Computed values

monoclinic Au4 Ge1 K4 Sn1 (space group C2) / MS-PBEl (remark: doubtful: it includes the strain energy of another functional's geometry) / E_f: -0.28 eV per atom
tetragonal Al1 F6 K3 (space group I4/m) / r2SCAN / E_f: -3.43 eV per atom; vs experimental value: Al1 F6 K3 (I41/a): formation enthalpy = -795 kcal/mol (298 K)